First-principles data

formula; theory; remark; log10 of the upper limit to the high-pressure-limit rate constant (s⁻¹) at 200 °C; log10 of the upper limit to the high-pressure-limit rate constant (s⁻¹) at 300 °C; log10 of the upper limit to the high-pressure-limit rate constant (s⁻¹) at 400 °C
the gas-phase reaction [Mg(NiPr2)2]2 → 2 Mg(NiPr2)2; a collision-limit estimate on r²SCAN-D4//PBE0-D3(BJ); not checked against measurements; 3.8; 6.9; 9.0